First-principles data

Formula & Symmetry & System & Theory & Remark & Result \\
\hline
C$_{2}$Cd$_{6}$PtRu & P4/mmm, no. 123 & - & PBE & doubtful: it includes the strain energy of another functional's geometry & formation energy per atom 0.92 eV per atom \\
O$_{6}$Pb$_{2}$SbV & Pmm2, no. 25 & -1% uniaxial strain along [010] & SevenNet-0 (machine-learned potential) & - & energy difference ΔE with respect to the unstrained lattice 0.724 meV/atom; stress along the uniaxial loading direction (positive for tension) -1.680 GPa \\
Nb$_{2}$PdS$_{3}$Se$_{3}$ & - & free-standing 2D crystal, +4.8% biaxial strain in its plane & PBEsol & - & electronic density of states near the Fermi level (within about 0.2 eV) 0.148 states/eV per atom; energy difference ΔE with respect to the unstrained lattice 44.33 meV/atom; mean normal membrane stress (tension positive) 4.276 N/m \\
Au$_{8}$S & F-43m, no. 216 & at 2 GPa & PBEsol & - & calculated bandgap 0.00 eV \\
ordered MoS$_{1.5}$Se$_{0.5}$ & P-3m1, no. 164 & P-3m1 order with 5% unlike pairs & PBE+D3(BJ) & - & V/N 17.9 Å³ per atom \\
ZrMoN2 & P-3m1 & - & PBE & - & a 2.967 angstrom; unit-cell parameter c 5.830 angstrom; density 8.040 g cm⁻³; mean nearest-neighbour distance 2.226 angstrom \\
Co2Si & P63/mmc & at 16 GPa & PBEsol & - & electronic density of states near the Fermi level (within about 0.2 eV) 0.765 states/eV per atom \\
O$_{9}$Sr$_{3}$TiZr$_{2}$ & Cmmm, no. 65 & - & PBEsol & without LO-TO splitting & highest-frequency Γ mode without LO–TO splitting 823 cm-1 \\